{"compound": "wurtzite AlN", "space_group": "P63mc", "system": "C on N's site", "method": "the study of a defect (r2SCAN, along one configuration coordinate)", "defect electron-phonon coupling strength (Huang-Rhys S)": 7.7, "acceptor emission bandwidth at RT [eV]": 0.565}